Compound & Space group & Case & Method & Remark & Direct multiphonon capture cross-section at 300 K (hole capture at charge -2) [cm²] \\
\hline
4H-SiC & P6$_3$mc, hexagonal & nearest-neighbor Mg$_{Si}$–Be$_{Si}$ pair, at two h-type Si lattice sites, spin moment 1 μB in the -1 charge state and 0 μB in the -2 charge state, the -2 state being metastable rather than the lowest-energy form & HISS + one-dimensional multiphonon theory with HSE06 coupling & the spin is unsure; from an extrapolated curve; other routes probably dominate; such values missed their lab check badly, and real capture can be far faster & 4.4e-16 \\